When substitutional Cd on the Mg site (site 3 of 3) in LiMg7 (P-6m2) (1-in-21 doping, with +0.5% equibiaxial strain parallel to (0001)) is calculated with r²SCAN, the energy of substitution is -0.21 eV.
When substitutional Sb on the Si site (site 3 of 4) in Ge2Si (P3m1) (1/12 substitution) is calculated with LDA (remark: doubtful: it includes the strain energy of another functional's geometry), the energy of substitution is 0.86 eV.
When Sb substituting for Sn (4-fold site) in SnCSi (P3m1) (1 in 8) is calculated with PBEsol, the energy of substitution is 1.30 eV.
We ran MACE-MPA-0 (machine-learned potential) on substitutional Hf on the Ti site in titanium nitride (TiN) (1/16 substitution) and found that its energy of substitution is 0.06 eV.
We ran PBE on substitutional Ag on the Ni site in Y2PtNiBi2 (R3m) (1/4 substitution) and found that its energy of substitution is 0.91 eV.
We ran SevenNet-0 (machine-learned potential) on substitutional Br on the S site (site 3 of 4) in ZrTiSe2S2 (P3m1) (1/12 substitution) (remark: doubtful: it includes the strain energy of another functional's geometry) and found that its energy of substitution is -0.39 eV.
We ran PBEsol on Ba substituting for K (6-fold site) in K3GaO3 (C2/m) (1 in 12) (remark: doubtful) and found that its energy of substitution is -0.02 eV.
We ran MACE-MPA-0 (machine-learned potential) on Ge substituting for Si (next to 4 Al, 2 In and 3 Mg) in MgInAl2Si2 (Pmn21) (1 in 8) and found that its energy of substitution is -0.18 eV.